We ran r2SCAN+SOC on HfWNb2C4 in Pmmm and found that its near-Fermi-level density of states (DOS, window half-width ≈ 0.2 eV) is 0.318 states/eV per atom.

We ran DFT-LDA on CuRu4Ta3 in Pmmm and found that its near-Fermi-level density of states (DOS, window half-width ≈ 0.2 eV) is 0.346 states/eV per atom.

We ran SCAN on L12 yttrium trialuminide and found that its near-Fermi-level density of states (DOS, window half-width ≈ 0.2 eV) is 0.289 states/eV per atom and its average vF is 8.585 10⁵ m/s.

We ran rev-vdW-DF2 on GaZnAl4 in P4/mmm (in the Mg4ZnGa lattice) and found that its near-Fermi-level density of states (DOS, window half-width ≈ 0.2 eV) is 0.470 states/eV per atom.

We ran HSE on Bi3Ga2In in I-4m2 and found that its near-Fermi-level density of states (DOS, window half-width ≈ 0.2 eV) is 0.038 states/eV per atom.

We ran HLE17 on ZrRuFePb in F-43m (on the lattice of ZrRuFeSn) and found that its near-Fermi-level density of states (DOS, window half-width ≈ 0.2 eV) is 1.027 states/eV per atom, its average vF is 2.518 10⁵ m/s, its spin polarisation near the Fermi level is -33.13 % and its highest spin moment of any atom is 1.950 Bohr magnetons.

We ran DFT-LDA on NbWC2 in Pmm2 (in the WMoC2 lattice) and found that its near-Fermi-level density of states (DOS, window half-width ≈ 0.2 eV) is 0.566 states/eV per atom and its average vF is 4.046 10⁵ m/s.

We ran GGA-PBEsol on NiFe2Mn in I4/mmm (remark: doubtful) and found that its near-Fermi-level density of states (DOS, window half-width ≈ 0.2 eV) is 0.948 states/eV per atom, its average vF is 2.644 10⁵ m/s, its spin polarisation near the Fermi level is -27.15 %, its Hill shear modulus is 125.5 GPa, its VRH Young's modulus is 310.4 GPa and its elastic stiffness c11 is 307.8 GPa.

When Zr4W in I4/m is calculated with r²SCAN, the near-Fermi-level density of states (DOS, window half-width ≈ 0.2 eV) is 1.166 states/eV per atom.

We ran WC on Sr2Au3Ge in R-3m (+1.5% biaxial strain in the (0001) plane, other dimensions held) and found that its near-Fermi-level density of states (DOS, window half-width ≈ 0.2 eV) is 0.411 states/eV per atom.

When Ga2Rh3Sr in P6/mmm is calculated with rev-vdW-DF2 (remark: doubtful), the near-Fermi-level density of states (DOS, window half-width ≈ 0.2 eV) is 0.588 states/eV per atom.

We ran mBEEF on MoZr3Si2 in Cmmm and found that its near-Fermi-level density of states (DOS, window half-width ≈ 0.2 eV) is 0.673 states/eV per atom.